Task: estimate the PBE0-D3(BJ) result for gaseous MoF5(OEt).
Answer: dipole moment μ 5.18 D, E(HOMO) -10.22 eV, calculated HOMO–LUMO gap 5.67 eV, ZPE correction to the electronic energy 217.8 kJ mol⁻¹, absolute entropy at 298 K (standard state) 444 J/(mol K) and strongest IR band position (harmonic) 713 cm^-1

Task: estimate the rev-vdW-DF2 result for gaseous Ga(dmap)2Cl (from the crystal with space group P-1, 2 formula units per primitive cell).
Answer: permanent dipole moment 2.19 D, lowest harmonic vibrational wavenumber 30 cm^-1, Ga-Cl bond length (avg.) 2.221 angstrom, Ga-O bond length (avg.) 1.868 angstrom and Ga-N bond length (avg.) 2.201 angstrom

Q: What does PBE0-D3(BJ) give for gaseous MoH6?
A: The dipole moment μ is 1.74 D, the E(HOMO) is -8.24 eV, the calculated HOMO–LUMO gap is 5.92 eV, the ZPE correction to the electronic energy is 117.4 kJ mol⁻¹, the absolute entropy at 298 K (standard state) is 243 J/(mol K) and the strongest IR band position (harmonic) is 1939 cm^-1.

Q: What does ωB97X-D3(BJ) give for gaseous RhH2Cp(CO)?
A: The total dipole moment is 2.27 D.

Q: What does scalar-relativistic r2SCAN give for the isolated neutral Zn–Cd diatomic system (lowest state found, positive when the dipole vector (− to +) points toward Cd)?
A: The dipole moment at a separation of 0.35 Å is 0.04 D, the dipole moment at a separation of 0.4 Å is 1.31 D, the dipole moment at a separation of 0.45 Å is 3.00 D, the dipole moment at a separation of 0.5 Å is -1.50 D, the dipole moment at a separation of 0.6 Å is -1.72 D and the dipole moment at a separation of 0.7 Å is -1.73 D.

Q: What does rev-vdW-DF2 give for gaseous Al2(C7H13N2)2(Me)4 (C7H13N2 has SMILES CC(C)[N-]C1=NCCC1) (from the crystal with space group P21/c, 2 formula units per primitive cell)?
A: The permanent dipole moment is 0.00 D, the lowest harmonic vibrational wavenumber is 23 cm^-1, the Al-N bond length (avg.) is 1.950 angstrom and the Al-C bond length (avg.) is 1.987 angstrom.

Q: What does rev-vdW-DF2 give for gaseous Ir(C12H21Si)(C2H4)2 (C12H21Si has SMILES Cc1c(C)c([Si](C)(C)C)[c-](C)c1C) (from the crystal with space group P-1, 2 formula units per primitive cell, hypothetical packing copied from the Rh analogue)?
A: The permanent dipole moment is 2.49 D and the Ir-C bond length (avg.) is 2.195 angstrom.

Task: estimate the PBE0-D3(BJ) result for gaseous Fe(C6H6)(dmbd) (dmbd: 2,3-dimethylbutadiene).
Answer: dipole moment μ 1.67 D, E(HOMO) -5.27 eV, calculated HOMO–LUMO gap 5.00 eV, ZPE correction to the electronic energy 649.5 kJ mol⁻¹, absolute entropy at 298 K (standard state) 446 J/(mol K) and strongest IR band position (harmonic) 3039 cm^-1